Simulation summary

La replacing Zr adjacent to F replacing O in monoclinic ZrO2 [#14] (charge +1, spin 1/2, on the O site with 3 Zr at a mean 2.09 Å, about C1 symmetry, nucleus: Zr with 7 O at 2.02 to 2.37 Å, 2.12 Å from the atom with the most spin) was studied in DD-PBE0 on HSE06 geometries (remark: a lower, rearranged state exists), where its ⁹¹Zr nuclear quadrupole coupling constant (NQCC) equals -45.8 MHz and its spin density integrated over the atom's Voronoi cell equals -0.014 electrons.
Within ωB97X-D3(BJ), the gas-phase TS for protolytic formation of Pt(CH2CHCH2)(CH3S) from Pt(CH2CHCH2)2 and CH3SH with release of CH3CHCH2 (singlet-state reaction) is found to have an absolute frequency of the imaginary mode of 1162 1/cm and an overall charge on the first reactant's atoms by Hirshfeld (stockholder) partitioning of 0.01 e.